{"compound": "Mn5Fe2Ni7", "space_group": "P4/mmm, no. 123", "system": "+3.6% (001) biaxial strain", "method": "MEAM (force field)", "total energy per atom referenced to zero strain [meV/atom]": 8.829, "mean in-plane stress σ_∥ (positive = tensile) [GPa]": 3.463}
{"compound": "PdSBr", "space_group": "C2/m", "system": "+3% biaxial strain in the (001) plane", "method": "rev-vdW-DF2", "total energy per atom referenced to zero strain [meV/atom]": 8.256, "mean in-plane stress σ_∥ (positive = tensile) [GPa]": 1.910}
{"compound": "Ir8Te5S7", "space_group": "P1, no. 1", "system": "+2.4% (001) biaxial strain, out-of-plane dimension fixed", "method": "PBEsol", "total energy per atom referenced to zero strain [meV/atom]": 23.30, "mean in-plane stress σ_∥ (positive = tensile) [GPa]": 8.018}
{"compound": "KNaPuCl6", "space_group": "Cm, no. 8", "system": "+1% (001) biaxial strain", "method": "MACE-MPA-0 (machine-learned potential)", "total energy per atom referenced to zero strain [meV/atom]": 0.219, "mean in-plane stress σ_∥ (positive = tensile) [GPa]": 0.102}
{"compound": "In2AlN3", "space_group": "P3m1", "system": "+1.5% uniaxial strain along [0001]", "method": "PBEsol", "total energy per atom referenced to zero strain [meV/atom]": 2.209, "stress along the uniaxial loading direction (positive for tension) [GPa]": 3.685}
{"compound": "Hg7Se5Te2", "space_group": "R3m", "system": "+1.5% biaxial strain in the (0001) plane", "method": "Stillinger-Weber (force field)", "total energy per atom referenced to zero strain [meV/atom]": 3.176, "mean in-plane stress σ_∥ (positive = tensile) [GPa]": 1.139}
{"compound": "Si5Ge6C", "space_group": "P3m1, no. 156", "system": "+1.5% uniaxial deformation along [0001]", "method": "PBEsol", "total energy per atom referenced to zero strain [meV/atom]": 2.319, "stress along the uniaxial loading direction (positive for tension) [GPa]": 2.552}
{"compound": "CaF2", "space_group": "Fm-3m", "system": "+3% biaxial strain in the (110) plane, other dimensions held", "method": "HSE06", "remark": "doubtful", "total energy per atom referenced to zero strain [meV/atom]": 13.56}
{"compound": "RbCaH3", "space_group": "Pm-3m", "system": "+0.8% biaxial strain in the (001) plane", "method": "PBEsol", "total energy per atom referenced to zero strain [meV/atom]": 0.327, "mean in-plane stress σ_∥ (positive = tensile) [GPa]": 0.488}
{"compound": "CdHg3S4", "space_group": "R3m, no. 160", "system": "+1.6% uniaxial deformation along [1-100]", "method": "r2SCAN", "total energy per atom referenced to zero strain [meV/atom]": 0.882, "stress along the uniaxial loading direction (positive for tension) [GPa]": 0.727}
{"compound": "ZnInPO", "space_group": "Pmc2_1, no. 26", "system": "-0.75% uniaxial deformation along [100]", "method": "CHGNet 0.3.0 (machine-learned potential)", "remark": "doubtful: it relaxed to a cell whose proportions differ from the given one's by over 8%", "total energy per atom referenced to zero strain [meV/atom]": 0.143, "stress along the uniaxial loading direction (positive for tension) [GPa]": -0.248}
{"compound": "Cd3Hg2S3Te2", "space_group": "I-4m2", "system": "-1.2% uniaxial strain along [001]", "method": "Stillinger-Weber (force field)", "total energy per atom referenced to zero strain [meV/atom]": 0.631, "stress along the uniaxial loading direction (positive for tension) [GPa]": -0.595}
{"compound": "ScBiS3", "space_group": "R3c, no. 161", "system": "+2% (0001) biaxial strain", "method": "PBEsol", "total energy per atom referenced to zero strain [meV/atom]": 5.801, "mean in-plane stress σ_∥ (positive = tensile) [GPa]": 2.021}
{"compound": "Ba3SrMg4", "space_group": "P4/mmm, no. 123", "system": "+3% uniaxial deformation along [001]", "method": "LDA", "remark": "doubtful", "total energy per atom referenced to zero strain [meV/atom]": 1.310}
{"compound": "ZrSiO4", "space_group": "I41/amd", "system": "+2% biaxial strain in the (110) plane", "method": "SevenNet-0 (machine-learned potential)", "total energy per atom referenced to zero strain [meV/atom]": 8.280, "mean in-plane stress σ_∥ (positive = tensile) [GPa]": 5.822}
{"compound": "In3Ga3P2As4", "space_group": "P3m1, no. 156", "system": "+2.4% (11-20) biaxial strain", "method": "PET-OMAD-S (machine-learned potential)", "total energy per atom referenced to zero strain [meV/atom]": 10.57, "mean in-plane stress σ_∥ (positive = tensile) [GPa]": 2.815}
{"compound": "Ge2SnTe4", "space_group": "C2/m, no. 12", "system": "-2.4% (001) biaxial strain", "method": "PET-MAD-S 1.6 (machine-learned potential)", "total energy per atom referenced to zero strain [meV/atom]": 6.003, "mean in-plane stress σ_∥ (positive = tensile) [GPa]": -1.313}
{"compound": "CrRu2Rh6", "space_group": "C2/m, no. 12", "system": "+2.4% (001) biaxial strain", "method": "r2SCAN", "remark": "doubtful", "total energy per atom referenced to zero strain [meV/atom]": 25.89}
{"compound": "Al3GaO4", "space_group": "C2, no. 5", "system": "-2% (001) biaxial strain", "method": "PET-OMat-S (machine-learned potential)", "total energy per atom referenced to zero strain [meV/atom]": 10.25, "mean in-plane stress σ_∥ (positive = tensile) [GPa]": -6.330}
{"compound": "CoNi2", "space_group": "C2/m", "system": "-3% uniaxial strain along [010], other dimensions held", "method": "PBEsol", "remark": "doubtful", "total energy per atom referenced to zero strain [meV/atom]": 10.41}
{"compound": "ilmenite-type ZnSnO3", "space_group": "R-3", "system": "+1.5% shear strain between [11-20] and [0001]", "method": "PET-OMat-S (machine-learned potential)", "total energy per atom referenced to zero strain [meV/atom]": 0.159, "shear stress [GPa]": 0.280}
{"compound": "aluminium nitride", "system": "[1-100]–[11-20] shear strain: +4.5%", "method": "PBEsol", "total energy per atom referenced to zero strain [meV/atom]": 8.043, "shear stress [GPa]": 5.471}
{"compound": "monoclinic copper germanium sulphide", "space_group": "Cc, no. 9", "system": "-3% (100) biaxial strain, out-of-plane dimension fixed", "method": "PBEsol", "remark": "doubtful: two programs disagree under PBEsol", "total energy per atom referenced to zero strain [meV/atom]": 22.74}
{"compound": "In2Si2O7", "space_group": "Fd-3m", "system": "+2% biaxial strain in the (001) plane", "method": "MACE-MPA-0+D3(BJ) (machine-learned potential)", "total energy per atom referenced to zero strain [meV/atom]": 10.81, "mean in-plane stress σ_∥ (positive = tensile) [GPa]": 8.675}
{"compound": "tetragonal calcium titanium trioxide perovskite", "system": "-0.75% uniaxial deformation along [001]", "method": "PBEsol", "total energy per atom referenced to zero strain [meV/atom]": 0.687, "stress along the uniaxial loading direction (positive for tension) [GPa]": -2.488}
{"compound": "Sn2Ge5Se3Te4", "space_group": "Cm", "system": "+3% biaxial strain in the (100) plane", "method": "r2SCAN", "total energy per atom referenced to zero strain [meV/atom]": 11.94, "mean in-plane stress σ_∥ (positive = tensile) [GPa]": 2.131}
{"compound": "Hf3Zr3PtSb2", "space_group": "P-62m, no. 189", "system": "+2% (0001) biaxial strain, out-of-plane dimension fixed", "method": "PET-OMat-S (machine-learned potential)", "total energy per atom referenced to zero strain [meV/atom]": 13.67, "mean in-plane stress σ_∥ (positive = tensile) [GPa]": 4.800}
{"compound": "Ba3Ag2Sb4", "space_group": "C2/m, no. 12", "system": "[001]–[010] shear strain: +3%", "method": "PBEsol", "total energy per atom referenced to zero strain [meV/atom]": 0.872, "shear stress [GPa]": 0.375}
{"compound": "Au5Sn", "space_group": "R32, no. 155", "system": "[0001]–[1-100] shear strain: +1.5%", "method": "MS-PBEl", "remark": "doubtful", "total energy per atom referenced to zero strain [meV/atom]": 0.462}
{"compound": "MgHg4S5", "space_group": "P3m1, no. 156", "system": "-3% uniaxial deformation along [1-100]", "method": "r2SCAN", "total energy per atom referenced to zero strain [meV/atom]": 3.140, "stress along the uniaxial loading direction (positive for tension) [GPa]": -1.243}
{"compound": "Eu2AuGe", "space_group": "Fm-3m, no. 225", "system": "[001]–[110] shear strain: +0.75%", "method": "PET-OMat-S (machine-learned potential)", "total energy per atom referenced to zero strain [meV/atom]": 0.127, "shear stress [GPa]": 0.205}
{"compound": "MgHg4S2Se3", "space_group": "R3m", "system": "-1.5% biaxial strain in the (0001) plane", "method": "BEEF-vdW", "total energy per atom referenced to zero strain [meV/atom]": 3.050, "mean in-plane stress σ_∥ (positive = tensile) [GPa]": -1.103}